Simulation summary

crystal, symmetry, case, functional, remark, result
tetragonal TiNi4, #87, -, rev-vdW-DF2, -, volume 11.4 Å³ per atom
scheelite ScVO4, -, -, vdW-DF3-opt1, -, lowest optical phonon at the zone centre (negative if imaginary) 176.1 cm⁻¹
cubic MgY3O, #221, -, SCAN+rVV10, -, density of states within about 0.2 eV of the Fermi level 0.494 states/eV per atom
tetragonal Sr2AlNbO6, #87, -, DFT (PBEsol), -, mean electron mass 0.88 electron masses
rhombohedral K3Sc2AlSb3H3, #146, -, MS1, doubtful, mean electron mass 1.18 electron masses
trigonal Al6PSb5, #156, -, PET-MAD-S 1.6 (machine-learned potential), -, elastic constant C44 24.71 GPa; Poisson's ratio (Hill average) 0.274; Vickers hardness (empirical estimate) 4.447 GPa; longitudinal speed of sound in a polycrystal 4.883 km/s; transverse speed of sound in a polycrystal 2.724 km/s; elastic Debye temperature 297.5 K
trigonal Zn2SeCl2, #164, on the lattice of Zn2SCl2, HSE06+D3, -, calculated band gap 1.37 eV
hexagonal ZrC, #191, on the lattice of ZrO, DFT (PBEsol), -, lowest optical phonon at the zone centre (negative if imaginary) 96.53 cm⁻¹